Calculated properties

* tungsten film growth reaction W(CO)₆(g) + 6 NH₃(g) → W(s) + 6 HCN(g) + 6 H₂O(g): rev-vdW-DF2 (remark: this method missed its lab check, putting depositions too far uphill) electronic energy change of the reaction, ΔE 7.72 eV, thermodynamic driving force as ΔG of reaction at 200 °C, each gas at 1 bar 3.67 eV, thermodynamic driving force as ΔG of reaction at 300 °C, each gas at 1 bar 2.93 eV, thermodynamic driving force as ΔG of reaction at 400 °C, each gas at 1 bar 2.20 eV
* reaction Sc(N(CH3)2)3(g) + SiH4(g) → ScSi(s) + 3 CH3NCH2(g) + 7/2 H2(g): rev-vdW-DF2 (remark: this method missed its lab check, putting depositions too far uphill) electronic energy change of the reaction, ΔE 2.61 eV, thermodynamic driving force as ΔG of reaction at 200 °C, each gas at 1 bar -0.69 eV, thermodynamic driving force as ΔG of reaction at 300 °C, each gas at 1 bar -1.27 eV, thermodynamic driving force as ΔG of reaction at 400 °C, each gas at 1 bar -1.86 eV
* the reaction Ti(CH3)Cl3(g) + 4 SiH2Cl2(g) → TiSi2(s) + 2 SiCl2(g) + CH4(g) + 7 HCl(g): optB88-vdW//rev-vdW-DF2 (remark: this method missed its lab check, putting depositions too far uphill) electronic energy change of the reaction, ΔE 7.56 eV, thermodynamic driving force as ΔG of reaction at 200 °C, each gas at 1 bar 4.47 eV, thermodynamic driving force as ΔG of reaction at 300 °C, each gas at 1 bar 3.86 eV, thermodynamic driving force as ΔG of reaction at 400 °C, each gas at 1 bar 3.25 eV
* reaction Co(iPr-amd)2(g) + 9/10 (CH3)3CNH2(g) → Co(s) + 9/10 CH3C(CH2)NH2(g) + 39/10 CH3CH2CH3(g) + 6/5 CHCNH2(g) + 14/5 HCN(g), iPr-amd: N,N'-diisopropylacetamidinate: r²SCAN+rVV10//rev-vdW-DF2 (remark: this method missed its lab check, putting depositions too far uphill) electronic energy change of the reaction, ΔE 6.70 eV, thermodynamic driving force as ΔG of reaction at 200 °C, each gas at 1 bar 0.45 eV, thermodynamic driving force as ΔG of reaction at 300 °C, each gas at 1 bar -0.73 eV, thermodynamic driving force as ΔG of reaction at 400 °C, each gas at 1 bar -1.89 eV